{"compound": "ε-TiH2", "space_group": "I4/mmm", "method": "r²SCAN", "density of states within about 0.2 eV of the Fermi level [states/eV per atom]": 0.326, "mean Fermi velocity [10⁵ m/s]": 2.799}